Calculated properties

SF6 adsorbed on α-cristobalite SiO2(101) with 4.9 F per nm², coverage 0.61 per nm², intact | RPBE-D3//r²SCAN+rVV10 (remark: not checked against measurements) | binding energy to the surface (negative if bound): -0.18 eV
Ga7AlAs8 [F-43m, cubic], Gd at the Al position, an ordered alloy | DD-RSH-CAM | only thermodynamically stable charge state: 0.00 e
reaction HI* → H* + I* on Al-terminated γ-TiAl(110) precovered with 7.3 I per nm², 1.37 nm² cell | optB88-vdW//rev-vdW-DF2 (remark: the same calculation in rev-vdW-DF2 missed its lab check on clean surfaces' barriers; the surface itself rearranges; the layer rearranges into a lower form than its reference; the layer has a lower arrangement that the search missed; counts from the reactant's rearranged layer; the search may have missed a lower arrangement of the layer; may include a further rebuilding of the surface) | activation energy (E_a) relative to the adsorbed reactant state: 0.46 eV
pristine Al(111), N atom (bonded to 2 C and Zr) of intact adsorbed ZrCp(NMe2)3, coverage 0.91 per nm² | r²SCAN on r²SCAN+rVV10 geometries (remark: partly dissociated, with a bond stretched by over 18%) | N Bader charge (ground state): -1.24 e
GaAs (gallium arsenide) [F-43m, cubic], ordered alloy with Te substituting for 1 of 8 As atoms, neutral Ga8As7Te cell of symmetry F-43m, in tension along [111], other stresses relaxed | RPBE | Cauchy stress at 13.8% tensile strain: 7.51 GPa | Cauchy stress at 15% tensile strain: 7.43 GPa | Cauchy stress at 16.2% tensile strain: 7.14 GPa | Cauchy stress at 17.5% tensile strain: 6.65 GPa
a-Si3N4 (4.3 F nm⁻², 4.3 NH nm⁻²), etch step (*N)2(*NH)SiF + HCl(g) → (*N)(*NH)SiClF + *NH (HCl breaking the Si-N back bond (to *N)), at the Si that starts bonded to F at 1.59, N at 1.69, N at 1.80 and N at 1.84 Å, whose 1.80 Å bond breaks, 1.16 nm² cell | RPBE//r²SCAN+rVV10 (remark: r2SCAN+rVV10 missed its lab check on barriers; a ligand bridges two atoms, which the equation doesn't show; its edge-sharing tetrahedra may be unusually reactive; one patch of a glass that a learned potential made; one site of one small amorphous model; the surface is metastable, as it has a lower form) | backward barrier: 0.42 eV
interstitial F just below the surface of Mo/Si-terminated tetragonal MoSi2(110), the most weakly bound atom of an adsorbed layer of 5.6 F atoms/nm² (3 per cell), with the others left on the surface, most stable site 2.15 to 4.3 Å deep | RPBE on rescaled rev-vdW-DF2 geometries (remark: the same calculation in rev-vdW-DF2 missed its lab check on pure metals; run without spin, though it may be magnetic; metastable, as a structure with a displaced host atom lies over 1 eV lower) | energy relative to adsorbed F: 5.25 eV
YAG garnet, Ag at the Y position | DD-RSH-CAM | emission linewidth at 300 K for electron capture by the -1 charge state: 0.77 eV
ZnF2(110) with one added ZnF2 unit, ligand transfer F* + AlCl(CH3)2 → CH3* + AlFCl(CH3), which hands CH3 to the added Zn atom (originally bonded to 5 F), 1.65 nm² cell | rev-vdW-DF2//r²SCAN+rVV10 (remark: r2SCAN+rVV10 missed its lab check on barriers; a higher saddle may lie on the way; a surface atom is also pulled from its site) | E_a from the adsorbed state: 0.26 eV | transition state energy with respect to the separated reactants: -1.83 eV | backward barrier from the adsorbed product state: 0.83 eV
Ti (titanium) [P63/mmc, hexagonal], freestanding 2.9 nm thick membrane with (10-11) surface orientation, made, 26 atomic layers, both faces Ti-terminated and cut 0.37 Å above the next layer | RPBE on rescaled r²SCAN geometries (remark: functionals differ widely on its moments) | largest local magnetic moment on any atom: 0.92 Bohr magnetons | lowest signed atom-resolved magnetic moment (positive along the largest moment): -0.05 Bohr magnetons | net magnetic moment per 26-atom cell (sum of atomic moments): 2.62 Bohr magnetons
amorphous Ga-Zn oxide (Ga:Zn = 5:1), O atom (bonded to 2 Ga and 1 Zn at 1.85 to 2.00 Å) (the lower in coupling of 2 such), defect-free, quenched sample 7 | r²SCAN with semicore states (remark: such values missed their lab check; a learned potential made the glass) | oxygen-17 quadrupolar coupling C_Q: 5.16 MHz
aqueous conversion of [La(NH2OH)(OH)(H2O)6]²⁺ (square antiprismatic, singlet, ligand bound by 1 amine N, protonated at O on N) to [La(NH2O)(H2O)6]²⁺ (dodecahedral, singlet, ligand bound by 1 O on N and 1 amine N), balanced by liquid water; ligand, in any protonation state: hydroxylamine | ωB97M-V/SMD//B3LYP-D4 with no outer waters (remark: not checked against measurements) | standard Gibbs energy change (ΔG°, 25 °C): -4.2 kJ mol⁻¹
vacant O site near the junction of GeO2 with the (001) surface of Ge, 1.9 Å into the amorphous GeO2 from interface 1, total charge 0, reaction: Ge-Ge + HF → Ge-F + H-Ge | r2SCAN (remark: one path at one site in one model; an end point may not be fully relaxed; not checked against measurements) | energy barrier from the initial state to the transition state: 1.77 eV
AlH(CH3)2 on hfac-precovered (2.2 nm⁻²) Al-terminated θ-CuAl2(001), 1.83 nm² cell, hfac: hexafluoroacetylacetonate | r²SCAN+rVV10//rev-vdW-DF2 (remark: the same calculation in rev-vdW-DF2 missed its lab check on clean surfaces; the layer rearranges into a lower form than its reference; the search may have missed a lower arrangement of the layer) | ΔE_ads (negative for stable adsorption): -1.78 eV
H3O⁺-mediated hydrolytic cleavage of the Si–Si bond in the silicon model cluster Si(SiH3)2F-SiH3 in aqueous acid, 3 further explicit waters, etchant at 1 mol/L, associative path | DLPNO-CCSD(T)/CBS//B3LYP-D4 plus ωB97M-V/SMD solvation (remark: this method missed its lab check; a structure keeps a stray imaginary mode; probably too high, as the hydronium must stay beside the bond) | relative Gibbs energy of the intermediate adduct (25 °C, separated reactants taken as zero): 104.7 kJ mol⁻¹
a shorted capacitor of polar (Pca21) Hf0.5Zr0.5O2 (111) between Pt(111) electrodes, 6 cation planes thick, ordered alloy, fcc Pt strained to fit the film, abrupt single-domain model, polarization counted from cubic fluorite, with Nb in place of all the outermost cations and 1/2 O added for each outermost cation at its top interface, polarized toward the top interface | r²SCAN+rVV10 (remark: not checked against measurements; an electrode reconstructed; the film became distorted at an interface) | film-center-to-bulk ratio of out-of-plane polarization: 96 %